Simulation summary

With GGA-PBEsol, we obtain for As3 Cs2 P1 Ru4 [Amm2] a DOS near EF (about ±0.4 eV) of 0.654 states/eV per atom, a frequency of the highest optical mode at Γ in the computed cell of 391.8 cm^-1 and an enthalpy of mixing ΔH_mix from the I4/mmm end members CsRu2As2 and CsRu2P2 of -0.976 meV/atom. With HSEsol, we obtain for C substituting for O in Sc5O2 [C2/c] (12.5% C) a DOS near EF (about ±0.4 eV) of 0.682 states/eV per atom. With LDA, we obtain for W substituting for Hf in HfRuGa5 [P4/mmm] (1 in 4) a DOS near EF (about ±0.4 eV) of 0.384 states/eV per atom. Calculations on V9 W1 [P21/m] with GGA-PBEsol yield a DOS near EF (about ±0.4 eV) of 1.470 states/eV per atom.